First-principles data

At the PBEsol ΔSCF on r2SCAN+rVV10 geometries level, a C atom (bonded to 3 H and C; one of 2 alike) of intact adsorbed SiH3(NEt2) on Ru(0001) with one hcp-bound O atom per four top-layer Ru atoms (2×2 periodicity) (at a coverage of 0.99/nm²) (remark: its lab check passed, but had no case like this; at best metastable, as a reacted form is lower; the hole is probably overscreened in this small cell) shows a C 1s binding energy (referenced to the Fermi level, calibrated to one measured line) of 284.36 eV.
According to r2SCAN ΔSCF on r2SCAN+rVV10 geometries, a C atom (bonded to H and 2 O) of intact adsorbed HCOOH on fluorinated monoclinic HfO2(001), with 7.6 bridging F per nm² (coverage 0.95 per nm²) (remark: its lab check passed, but had no case like this; one of several forms of this termination; the surface is metastable, as it has a lower form; less sure, as electrons probably drifted into a level that the hole pulls down) has a C 1s core ionization energy (relative to the vacuum level of the surface with no adsorbate, calibrated using one experimental peak) of 295.32 eV.
According to r2SCAN ΔSCF on r2SCAN+rVV10 geometries, a C atom (bonded to 3 H and C; one of 2 alike) of intact adsorbed SiH3(NEt2) on clean NiSi(010) slab (Miller indices referred to the Pnma cell with b shortest) (at a coverage of 0.89/nm²) (remark: its lab check passed, but had no case like this; the thin slab distorts; the surface is metastable, as it has a lower form) has a C 1s binding energy (referenced to the Fermi level, calibrated to one measured line) of 285.13 eV.
According to HSE06 ΔSCF on r2SCAN+rVV10 geometries, a C atom (in CH3; bonded to 3 H, and to Ga of the surface) of reacted Pt(MeCp)Me3 (split into C8H13Pt (on Ga and N) and CH3 (on Ga)) on bare GaN(10-10) (coverage 1.01 per nm²) (remark: its lab check passed, but had no case like this; other products may be lower) has a C 1s core ionization energy (relative to the vacuum level of the surface with no adsorbate, calibrated using one experimental peak) of 288.42 eV.
At the r2SCAN ΔSCF on r2SCAN+rVV10 geometries level, a C atom (in C2F3O2; bonded to 3 F and C) of the adsorbed product of the step OH* + CF3COOH → O2CCF3* + H2O on hydroxylated (111) surface of bixbyite-type Y2O3 with a bridging OH coverage of 3.1 nm⁻² (at a coverage of 0.52/nm²) (remark: its lab check passed, but had no case like this; the product may have lower forms; less sure, as electrons probably drifted into a level that the hole pulls down) shows a C 1s core ionization energy (relative to the vacuum level of the surface with no adsorbate, calibrated using one experimental peak) of 297.12 eV.
At the PBEsol ΔSCF on r2SCAN+rVV10 geometries level, a C atom (in C2H4O; bonded to H, O and C, and to C of the surface) of reacted MeCHO (turned into C3H7O (with CH3 from the slab, on Si)) on amorphous SiO2 bearing 2.1 trimethylsiloxy (OSiMe3) groups and 2.1 OH per nm² (at a coverage of 0.69/nm²) (remark: its lab check passed, but had no case like this; one small patch, and a learned potential made the glass; the surface is metastable, as it has a lower form; other products may be lower) shows a C 1s core ionization energy (relative to the vacuum level of the surface with no adsorbate, calibrated using one experimental peak) of 291.30 eV.
At the r2SCAN ΔSCF on r2SCAN+rVV10 geometries level, a C atom (in C6H5CoO; bonded to O and Co, and to 3 Ni of the surface) of the adsorbed product of the step CoCp(CO)2 → Co(C5H5)(CO)* + CO* on clean Ni(111) (at a coverage of 1.20/nm²) (remark: its lab check passed, but had no case like this; the product may have lower forms) shows a C 1s binding energy (referenced to the Fermi level, calibrated to one measured line) of 285.20 eV.
According to r2SCAN ΔSCF on r2SCAN+rVV10 geometries, a C atom (bonded to H and 2 C; C-C 1.38 to 1.45 Å) of intact adsorbed Pt(MeCp)Me3 on amorphous InGaZnO4 surface with OH at an areal density of 6.9 nm⁻² (at a coverage of 0.86/nm²) (remark: its lab check passed, but had no case like this; one small patch, and a learned potential made the glass; the surface is metastable, as it has a lower form; partly dissociated, with a bond stretched by over 18%; a bond of the surface opens) has a C 1s core ionization energy (relative to the vacuum level of the surface with no adsorbate, calibrated using one experimental peak) of 288.62 eV.
According to HSE06 ΔSCF, an added C atom (bonded to 1 H at 1.14 Å and 3 Si at 1.93 to 1.95 Å; 2.7 Å into the Si0.75Ge0.25 from the Si0.75Ge0.25/SiO2 interface at the channel's upper face) at C on Si's site with added H (charge -1; 3.0 Å into the Si0.75Ge0.25 from the Si0.75Ge0.25/SiO2 interface at the channel's upper face) in a stack of HfO2/SiO2 on strained Si0.75Ge0.25(001) lattice-matched in plane to Si (remark: atoms' shifts narrowly missed their lab check; one small model of the interface; the alloy is an ordered stand-in) has a C 1s BE referenced to the Si0.75Ge0.25 VBM (calibrated to a single experimental peak) of 282.91 eV.
At the r2SCAN ΔSCF on r2SCAN+rVV10 geometries level, a C atom (bonded to 3 H and Si; one of 3 alike) of intact adsorbed SiMe3Cl on bare Cu(100) (coverage 0.99 per nm²) (remark: its lab check passed, but had no case like this; the hole is probably overscreened in this small cell) shows a C 1s binding energy (referenced to the Fermi level, calibrated to one measured line) of 284.58 eV.
According to r2SCAN ΔSCF on r2SCAN+rVV10 geometries, a C atom (in C2H5; bonded to 2 H and C, and to Ir of the surface; one of 2 alike) of reacted GaEt3 (split into C2H5Ga (on Ir) and 2 × C2H5 (on Ir)) on bare Ir(111) (coverage 0.98 per nm²) (remark: its lab check passed, but had no case like this; other products may be lower) has a C 1s binding energy (referenced to the Fermi level, calibrated to one measured line) of 282.96 eV.
At the HSE06 ΔSCF on r2SCAN+rVV10 geometries level, a C atom (in C2H5; bonded to 2 H and C, and to Ge of the surface) of the adsorbed product of the step Ge-H* + ZnEt2 → Ge-Et* + ZnHEt on Ge(100)-(2×1) with the dangling bond of every dimer atom saturated by one H (at a coverage of 0.78/nm²) (remark: the product may have lower forms) shows a C 1s core ionization energy (relative to the vacuum level of the surface with no adsorbate, calibrated using one experimental peak) of 288.74 eV.
According to r2SCAN ΔSCF on r2SCAN+rVV10 geometries, a C atom (in C5HF6O2; bonded to 3 F and C; one of 2 alike) of reacted hexafluoroacetylacetone (enol) (split into C5HF6O2 (on N and Si) and H (on N)) on clean β-Si3N4(0001) surface (at a coverage of 0.67/nm²) (remark: its lab check passed, but had no case like this; the surface is metastable, as it has a lower form; other products may be lower) has a C 1s core ionization energy (relative to the vacuum level of the surface with no adsorbate, calibrated using one experimental peak) of 297.15 eV.
At the RPBE ΔSCF on r2SCAN+rVV10 geometries level, a C atom (in CO; bonded to O, and to Al of the surface) of the adsorbed product of the step W(CO)6 → W(CO)5* + CO* on bare Al(111) (coverage 0.91 per nm²) (remark: its lab check passed, but had no case like this; the product may have lower forms) shows a C 1s binding energy (referenced to the Fermi level, calibrated to one measured line) of 285.63 eV.
According to PBEsol ΔSCF on r2SCAN+rVV10 geometries, a surface C atom (bonded to H and 3 Si; level with the adsorbate-free surface's top heavy atom) beside reacted HBr (split into Br (on Si) and H (on C)) on unterminated 4H-SiC(11-20) surface (at a coverage of 0.93/nm²) (remark: its lab check passed, but had no case like this; other products may be lower) has a C 1s core ionization energy (relative to the vacuum level of the surface with no adsorbate, calibrated using one experimental peak) of 288.93 eV and a ΔEB(C 1s) relative to the substrate line of 0.83 eV.
At the RPBE ΔSCF on r2SCAN+rVV10 geometries level, a C atom (in C2H5O; bonded to 3 H and C) of reacted EtOH (split into C2H5O (on Ti) and H (on Ti)) on clean Ti(0001) (at a coverage of 0.84/nm²) (remark: its lab check passed, but had no case like this; other products may be lower) shows a C 1s binding energy (referenced to the Fermi level, calibrated to one measured line) of 285.22 eV.
According to PBEsol ΔSCF on r2SCAN+rVV10 geometries, a C atom (bonded to O and Mo; one of 3 alike) of intact adsorbed Mo(CO)6 on bare Pd(111) (coverage 0.95 per nm²) (remark: its lab check passed, but had no case like this; at best metastable, as a reacted form is lower) has a C 1s binding energy (referenced to the Fermi level, calibrated to one measured line) of 285.80 eV.
According to PBEsol ΔSCF on r2SCAN+rVV10 geometries, a C atom (bonded to 3 H and C; one of 3 alike) of intact adsorbed SiH3(NiPr2) on clean (001) face of TiSi2 in the C54 structure (at a coverage of 0.64/nm²) (remark: its lab check passed, but had no case like this; the thin slab distorts; the surface is metastable, as it has a lower form; a bond of the surface opens; the hole is probably overscreened in this small cell; a charge-transfer final state, so the main line may lie higher) has a C 1s binding energy (referenced to the Fermi level, calibrated to one measured line) of 285.01 eV.
At the HSE06 ΔSCF on r2SCAN+rVV10 geometries level, a C atom (bonded to O, and to Ti of the surface) of intact adsorbed CO on bare anatase-phase TiO2 (101) substrate (at a coverage of 0.86/nm²) (remark: less sure, as electrons probably drifted into a level that the hole pulls down) shows a C 1s core ionization energy (relative to the vacuum level of the surface with no adsorbate, calibrated using one experimental peak) of 295.01 eV.
According to r2SCAN ΔSCF on r2SCAN+rVV10 geometries, a C atom (in CHO2; bonded to H and 2 O) of reacted HCOOH (split into CHO2 (on Ga) and H (on O)) on clean β-Ga2O3(010) surface (at a coverage of 0.73/nm²) (remark: its lab check passed, but had no case like this; the surface is metastable, as it has a lower form; other products may be lower; less sure, as electrons probably drifted into a level that the hole pulls down) has a C 1s core ionization energy (relative to the vacuum level of the surface with no adsorbate, calibrated using one experimental peak) of 295.05 eV.
According to RPBE ΔSCF on r2SCAN+rVV10 geometries, a C atom (in CH3; bonded to 3 H, and to 3 Ta of the surface; one of 2 alike) of reacted InMe3 (split into CH3In (on Ta) and 2 × CH3 (on Ta)) on clean Ta(110) (at a coverage of 0.81/nm²) (remark: its lab check passed, but had no case like this; other products may be lower) has a C 1s binding energy (referenced to the Fermi level, calibrated to one measured line) of 284.20 eV.
According to r2SCAN ΔSCF on r2SCAN+rVV10 geometries, a C atom (in C5H2F5O2; bonded to O and 2 C, and to N of the surface) of reacted hexafluoroacetylacetone (enol) (split into C5H2F5O2 (on Al and N) and F (on Al)) on bare AlN(10-10) (coverage 1.08 per nm²) (remark: its lab check passed, but had no case like this; other products may be lower) has a C 1s core ionization energy (relative to the vacuum level of the surface with no adsorbate, calibrated using one experimental peak) of 293.01 eV.
According to PBEsol ΔSCF on r2SCAN+rVV10 geometries, a C atom (in CH3; bonded to 3 H, and to Ti of the surface) of the adsorbed product of the step AlMe3 → AlMe2* + Me* on clean TiN(100) (at a coverage of 0.86/nm²) (remark: its lab check passed, but had no case like this; the program warned about the relaxation's electronic state; the product may have lower forms) has a C 1s binding energy (referenced to the Fermi level, calibrated to one measured line) of 283.06 eV.
At the PBEsol ΔSCF on r2SCAN+rVV10 geometries level, a C atom (in CH3O; bonded to 3 H and O) of reacted MeOH (split into CH3O (on Al) and H (on O)) on bare amorphous Al2O3 (coverage 0.90 per nm²) (remark: one small patch, and a learned potential made the glass; other products may be lower) shows a C 1s core ionization energy (relative to the vacuum level of the surface with no adsorbate, calibrated using one experimental peak) of 291.70 eV.
At the LAK ΔSCF on r2SCAN geometries level, a C atom (bonded to 6 Ti at 2.07 to 2.12 Å; 2.9 Å from the defect's centre; 2.0 Å into the electrode from the electrode's outer plane) at interstitial H (4.0 Å into the electrode from the electrode's outer plane) in a stack of amorphous HfO2 film with Ti3AlC(001) top and bottom electrodes (remark: atoms' shifts narrowly missed their lab check; one small model of the interface; the stack's own moments are left out) shows a C 1s BE (vs. EF, calibrated to one measured line) of 282.18 eV and a ΔBE of C 1s (reference: mean line inside the electrode, defect absent) of 0.07 eV.
At the HSE06 ΔSCF on r2SCAN+rVV10 geometries level, a C atom (in C9H17N2Zr; bonded to H, 2 C and Zr; one of 5 alike) of the adsorbed product of the step Si-H* + ZrCp(NMe2)3 → Si-Zr(C5H5)(NMe2)2* + HNMe2 on Si0.5Ge0.5(100)-(2×1) with the dangling bond of every dimer atom saturated by one H (at a coverage of 0.82/nm²) (remark: its lab check passed, but had no case like this; one random arrangement of the alloy; the product may have lower forms) shows a C 1s core ionization energy (relative to the vacuum level of the surface with no adsorbate, calibrated using one experimental peak) of 289.74 eV.
At the r2SCAN ΔSCF on r2SCAN+rVV10 geometries level, a C atom (in C5HF6O2; bonded to O and 2 C; one of 2 alike) of reacted hexafluoroacetylacetone (enol) (split into C5HF6O2 (on In) and H (on O)) on bixbyite In2O3(111) fluorinated to 3.4 bridge-bonded F atoms nm⁻² (at a coverage of 0.56/nm²) (remark: its lab check passed, but had no case like this; other products may be lower; less sure, as electrons probably drifted into a level that the hole pulls down) shows a C 1s core ionization energy (relative to the vacuum level of the surface with no adsorbate, calibrated using one experimental peak) of 293.05 eV.
According to PBEsol ΔSCF on r2SCAN+rVV10 geometries, a C atom (in CH3; bonded to 3 H, and to Pt of the surface) of the adsorbed product of the step OMe* → O* + CH3* (earlier: OMe is adsorbed alone) on clean Pt(111) (at a coverage of 0.94/nm²) (remark: the program warned about the relaxation's electronic state; the product may have lower forms) has a C 1s binding energy (referenced to the Fermi level, calibrated to one measured line) of 283.05 eV.
At the PBEsol ΔSCF on r2SCAN+rVV10 geometries level, a C atom (bonded to H and 2 C; one of 4 alike) of intact adsorbed MgCp2 on hydroxyl-covered monoclinic ZrO2(-111) with a bridging OH density of 4.5 × 10¹⁴ cm⁻² (at a coverage of 0.75/nm²) (remark: its lab check passed, but had no case like this; partly dissociated, with a bond stretched by over 18%; a bond of the surface opens) shows a C 1s core ionization energy (relative to the vacuum level of the surface with no adsorbate, calibrated using one experimental peak) of 287.96 eV.
According to PBEsol ΔSCF on r2SCAN+rVV10 geometries, a C atom (in C5H7O2; bonded to O and 2 C; one of 2 alike) of reacted acetylacetone (enol) (split into C5H7O2 (on Sn) and H (on O)) on bare SnO2 rutile (110) surface (at a coverage of 0.78/nm²) (remark: its lab check passed, but had no case like this; other products may be lower; less sure, as electrons probably drifted into a level that the hole pulls down) has a C 1s core ionization energy (relative to the vacuum level of the surface with no adsorbate, calibrated using one experimental peak) of 292.71 eV.
At the r2SCAN ΔSCF on r2SCAN+rVV10 geometries level, a C atom (bonded to 2 H, O and C) of intact adsorbed EtOH on bare silicon (111) in the adatom and rest-atom (2×2) reconstruction (at a coverage of 0.65/nm²) (remark: the real surface's full reconstruction is left out; less sure, as electrons probably drifted into a level that the hole pulls down) shows a C 1s core ionization energy (relative to the vacuum level of the surface with no adsorbate, calibrated using one experimental peak) of 292.51 eV.
At the HSE06 ΔSCF on r2SCAN+rVV10 geometries level, a C atom (in C5HF6O2; bonded to 3 F and C; one of 2 alike) of reacted hexafluoroacetylacetone (enol) (split into C5HF6O2 (on Zn) and H (on O)) on hydroxylated wurtzite ZnO(10-10) with 3.0 on-top OH, 3.0 μ-OH and 3.0 H2O per square nanometre (at a coverage of 0.75/nm²) (remark: its lab check passed, but had no case like this; other products may be lower) shows a C 1s core ionization energy (relative to the vacuum level of the surface with no adsorbate, calibrated using one experimental peak) of 297.66 eV.